First-principles data

formula  symmetry  observed  method  remark  formation energy [eV/atom]
Ti6PdPb  Pm-3  -  PET-OMAD-S (machine-learned potential)  -  -0.23
Sn3GeSe8  C2, No. 5  -  DFT-PBEsol  -  -0.25
Al4PAs2Sb  I-42m, No. 121  -  DFT-PBEsol  -  -0.37
Zr3In2Ga  P4/mmm, No. 123  -  OFR2  -  -0.46
HfAlC2  P4/mmm, No. 123  -  PET-OMAD-S (machine-learned potential)  -  -0.11
Hf2SnVSe8  P3m1, No. 156  -  MACE-MPA-0 (machine-learned potential)  doubtful: it includes the strain energy of another functional's geometry  -0.89
ilmenite-type sodium niobium oxide  -  NaNbO3 (Pbcm): formation enthalpy -1315.9 kJ/mol (298 K)  DFT-PBEsol  -  -2.56
BaSrPb2O6  Imm2, No. 44  -  mBEEF  -  -1.92
Ru2Cu  P-6m2, No. 187  -  DFT-PBEsol  -  0.20
SrZnO2 (strontium zinc oxide)  Pnma, No. 62  -  SevenNet-0 (machine-learned potential)  -  -2.12
BaAg2Sb4  Fddd, No. 70  -  DFT-PBEsol  -  -0.16
LaHfNbO6  P-31c  -  WC  doubtful: it includes the strain energy of another functional's geometry  -3.27
K3Ta2NbO9  P-3m1, No. 164  -  r2SCAN+D3(BJ)-ATM  -  -2.91
VPtS2Se2  P3m1  -  HSE06+D3(BJ)  doubtful: it includes the strain energy of another functional's geometry  -0.67
Ni5SnSb  P4/mmm, No. 123  -  DFT-PBEsol  -  -0.15
W3Mo5  Fmmm, No. 69  -  PET-MAD-S 1.6 (machine-learned potential)  -  0.00
Sr2In3Sn  Cm, No. 8  -  AM05  doubtful: it includes the strain energy of another functional's geometry  -0.47
Mg2ZrO4  C2/m, No. 12  -  SCAN  -  -3.31
CrAlF6  R-3  -  DFT-PBEsol  -  -3.07
LiAlSn2O6  R3, No. 146  -  DFT-PBEsol  -  -2.13
Zr2TiCu2In3  Amm2, No. 38  -  PET-OMat-S (machine-learned potential)  -  -0.21
Ru3Ge2  P-3m1  -  hybrid DFT (HSE06)  -  -0.02
LaSc2AlN4  Pmmm, No. 47  -  DFT-PBEsol  -  -1.46
ZrIrBi  F-43m, No. 216  -  r2SCAN+D3(BJ)+SOC  -  -0.73